Simulation summary

[PET-OMat-S (machine-learned potential)] Pt5Mo (P-62m): polycrystalline shear modulus in the Voigt-Reuss-Hill approximation = 61.95 GPa, VRH-averaged elastic modulus E = 171.8 GPa, C11 = 357.0 GPa, C12 = 214.7 GPa, C13 = 186.6 GPa, C33 = 382.8 GPa
[DFT-PBEsol] Zn2Be2Te3S (Cm): total (electronic + ionic) dielectric constant = 11